{"formula": "Ca1 Cl1 Mo1 Te2", "sg": "I-4m2", "xc": "PET-OMat-S (machine-learned potential)", "remark": "doubtful: it relaxed to a cell whose proportions differ from the given one's by over 8%", "energy of formation [eV/atom]": -0.66}
{"formula": "IrPtNi₆Si₈ (iridium platinum nickel silicide)", "sg": "Pm", "xc": "DFT-PBEsol", "energy of formation [eV/atom]": -0.63}
{"formula": "Zr₄NbN₅ (zirconium niobium nitride)", "sg": "R-3m", "xc": "SCAN", "remark": "doubtful: it includes the strain energy of another functional's geometry", "energy of formation [eV/atom]": -1.81}
{"formula": "TaNb2VC2", "sg": "Cm", "xc": "DFT-PBE", "energy of formation [eV/atom]": -0.54}
{"formula": "As1 I5 Mg4", "sg": "P-62m", "xc": "DFT-PBEsol", "energy of formation [eV/atom]": -0.96}
{"formula": "Ba₂SrSn₃O₉ (barium strontium tin oxide)", "sg": "P4/mmm", "xc": "MACE-MPA-0 (machine-learned potential)", "energy of formation [eV/atom]": -2.33}
{"formula": "ordered PbS₀.₅Te₀.₅", "sg": "C2/m", "xc": "DFT-PBE", "energy of formation [eV/atom]": -0.45}
{"formula": "InSr₂VO₆ (indium strontium vanadium oxide)", "sg": "P4/mmm", "xc": "DFT-PBEsol", "energy of formation [eV/atom]": -2.53}